First-principles data

## otherwise H-covered Ge(001)-2×1, with its top layer of Si, band of the bend of H bonded to two Si (mixed with the bend of SiH bonded to two Ge; the higher in wavenumber of 2 such; one mode per cell) at the reacting site after the step Cl* + H* → HCl(g) (with both atoms from the first of two neighbouring top atoms that aren't dimerised (SiH-Cl and SiH-H); each site atom also has an outer H), cell covering 2.6 square nanometres
PBEsol results
remark: the product may have lower forms
harmonic vibrational frequency: 724 cm⁻¹

## β-Si₃N₄ [P6₃/m, no. 176], C–C defect pair (C_Si–C_Si), charge -4, C1 but nearly Cs symmetry, local vibrational mode: the highest of 5 found about its light atoms, an asymmetric N-C-C stretch
r²SCAN results
remark: the structure may be metastable in r2SCAN; further local modes may be missing
harmonic frequency: 2244 cm⁻¹
harmonic wavenumber for ¹²C → ¹³C isotopic substitution at both C sites of the defect: 2179 cm⁻¹
harmonic vibrational frequency with one ¹⁴N atom 1.19 Å from the defect's C replaced by ¹⁵N: 2225 cm⁻¹